{"formula": "Ru(C2H4)Cl3/Ru(0001) adsorption system", "xc": "rev-vdW-DF2", "remark": "some starts fell apart, so it may be short-lived", "shortest bond between an Ru atom of the adsorbate and an Ru atom of the surface [angstrom]": 2.45, "minimum adsorbate–surface C–Ru distance [angstrom]": 2.16, "minimum adsorbate–surface Cl–Ru distance [angstrom]": 2.40, "r(Ru–C) within the adsorbate [angstrom]": 2.10, "intra-adsorbate C–C bond length [angstrom]": 1.52, "r(C–H) within the adsorbate [angstrom]": 1.15}